DFT results

Compound & Space group & Theory & Remark & Result \\
\hline
C16H10AgClN2O4 & Pc & r2SCAN+rVV10 & - & volume 10.1 A^3/atom \\
MnPrGeO5 & P-1 & r2SCAN+U & 4f moments left out & volume dependence of the magnetic moment, ∂ln m/∂ln V 0.20; bulk modulus 129 GPa \\
K5CmMo4O16 & P2/m & r²SCAN & - & effective density of states for holes at T = 300 K 6.5e+20 cm^-3; energy separation to the next valence band of the same spin 0.06 eV; energy separation between the spin-up and spin-down valence-band maxima 0.60 eV \\
ZnCoZr3 & C2/m & r²SCAN & - & absorptive part of the interband relative permittivity at 0.5 eV 85; absorptive part of the interband relative permittivity at 0.75 eV 62; absorptive part of the interband relative permittivity at 1 eV 46; absorptive part of the interband relative permittivity at 1.25 eV 38; absorptive part of the interband relative permittivity at 1.5 eV 34; absorptive part of the interband relative permittivity at 2 eV 23 \\
Sr6(BP4O16)(PO4) & I-4c2 & r²SCAN & - & ΔE(VB1–VB2) 0.00 eV \\
AuPd3 & I4/mmm & r²SCAN & - & spectral extent of optical hyperbolicity 0.00 eV; interband ε2 averaged over 800–2500 nm 55 \\
ZnEuOSe & P63mc & r²SCAN & - & magnetization M 1.75 μB/atom \\
Y5PbTe4 & I4/m & r2SCAN+rVV10 & - & avg. Bader charge (Pb) -2.04 e; avg. Bader charge (Y) 1.66 e; avg. Bader charge (Te) -1.57 e \\
TaPt6Zn & P4/mmm & r²SCAN & - & average Bader volume of Ta 11.4 Å^3; average Bader volume of Pt 16.6 Å^3; average Bader volume of Zn 10.3 Å^3 \\
Sr2CrCl6 & P21/c & r2SCAN+U+rVV10 & - & volume 24.9 A^3/atom \\
Mo2Ni5Pt2 & C2/m & r²SCAN & - & closest Mo–Ni contact distance 2.42 Å; nearest-neighbour Ni–Ni distance 2.55 Å; closest Ni–Pt contact distance 2.56 Å \\
RbSb2Cl7 & P-1 & r2SCAN+SOC & - & valence-band spin splitting 0.00 meV; valence-band spin-splitting coefficient α 0.00 eV Å; CB spin splitting 0.00 meV; k-linear conduction-band spin-splitting coefficient 0.00 eV Å \\